Task: estimate the r²SCAN result for Sn_B in cubic boron arsenide in F-43m (in the q = +1 charge state).
Answer: displacement of Sn from the lattice site 0.00 Å

Task: estimate the r²SCAN result for Sn_Ga in gallium arsenide (in the q = +1 charge state).
Answer: displacement of Sn from the lattice site 0.00 Å

Q: What does r²SCAN give for Sn_C in zinc-blende silicon carbide (charge-neutral)?
A: The displacement of Sn from the lattice site is 0.00 Å.

Task: estimate the r²SCAN result for Sn_Ga in gallium phosphide (in the q = +1 charge state).
Answer: displacement of Sn from the lattice site 0.00 Å

Q: What does r²SCAN give for Sn on C's site in C in Fd-3m (neutral)?
A: The displacement of Sn from the lattice site is 0.00 Å.